We ran GGA-PBEsol on wurtzite GaN alloyed with B at 4.17% of the cation sites ((0001) film, -3% biaxial strain, one Ga46B2N48 SQS) (remark: not checked against measurements) and found that its open-circuit longitudinal sound velocity along the c axis is 8.48 km/s. When wurtzite Al0.75Sc0.25N with zirconium substituted on 6.25% of cation sites and a compensating cation-vacancy concentration of 2.08% of cation sites ((0001) film, -1% biaxial strain, one Al32Sc12Zr3N48 SQS) is calculated with LDA (remark: not checked against measurements), the open-circuit longitudinal sound velocity along the c axis is 8.66 km/s.